Simulation summary

Crystal	Space group	System	Theory	Calculated gap between filled and empty levels [eV]
trigonal Zr₃S₄Se₂	No. 164	vanadium at the Zr position (next to 6 S), doped with 8.33% vanadium	rVV10	0.000